[r²SCAN+rVV10] orthorhombic indium(II) sulfide: effective mass of electrons = 0.30 m_e [lab value: electron mass 0.4 m_e (orthorhombic)]